First-principles data

1. an adlayer of CH3 on Cu(111), 0.9 nm² cell: rev-vdW-DF2 (remark: at best metastable in rev-vdW-DF2; a forced packing, past saturation) Φ at 11.1 adsorbates per nm² 4.67 eV, q_Bader per adsorbate (average, 11.1 nm⁻²) -0.26 e
2. pseudomorphic Nb on Pd(110), 1 monolayer: r²SCAN+rVV10 (remark: the slab's magnetism may be an artefact) work function Φ 3.91 eV, shortest distance between the first layer and substrate Pd atoms 2.60 Å, Bader charge per atom in the first layer 0.88 e, absolute value of the Hirshfeld-projected spin moment per atom, top layer 0.71 Bohr magnetons, top-layer d-band center, εd − EF 0.19 eV
3. atomic oxygen adsorbed as a layer on Al-terminated Al3Ti(110), surface cell area 1.4 nm²: rev-vdW-DF2 Φ at 0.7 adsorbates per nm² 4.27 eV, q_Bader per adsorbate (average, 0.7 nm⁻²) -1.65 e
4. surface-bound CO on the (211) facet of rhodium, surface cell area 1.07 nm²: rev-vdW-DF2 Φ at 14.1 adsorbates per nm² 7.07 eV, q_Bader per adsorbate (average, 14.1 nm⁻²) -0.17 e, Φ at 15.0 adsorbates per nm² 6.84 eV, q_Bader per adsorbate (average, 15.0 nm⁻²) -0.16 e
5. NbAs (niobium arsenide) (space group I41md), suspended 0.96 nm diameter [110]-oriented nanowire, modeled as a periodic Nb10As10 cell of 20 atoms: DFT-r2SCAN (remark: this method missed its lab check on elements' work functions; partly reconstructed from the ideal cut) work function 4.18 eV
6. atomic iodine adsorbed as a layer on Si-terminated C54-TiSi2(111), surface cell area 1.36 nm²: rev-vdW-DF2 (remark: the surface itself rearranges) Φ at 6.6 adsorbates per nm² 4.91 eV, q_Bader per adsorbate (average, 6.6 nm⁻²) -0.37 e, Φ at 7.3 adsorbates per nm² 4.89 eV, q_Bader per adsorbate (average, 7.3 nm⁻²) -0.37 e
7. single W adatom on a free-standing pristine 1H-TaS2 monolayer, adsorption configuration, supercell of 48 atoms excluding the adatom: rev-vdW-DF2 work function of the atom-bearing side 5.48 eV
8. CoSi2 (space group Fm-3m), free-standing 1.88 nm thick (110) film, 10 atomic layers: DFT-r2SCAN (remark: this method missed its lab check on elements' work functions) work function 4.96 eV